Simulation summary

formula; space group; system; method; remark; net spin magnetisation per cell [Bohr magnetons]; highest spin moment of any atom [Bohr magnetons]
SrCaCu2F8; I-4; Cr substituting for Cu (site 2 of 2), 1 in 8; PBEsol; doubtful: the moment doesn't fit the electron count, so bands are partly filled on this k-mesh; 8.634; 2.354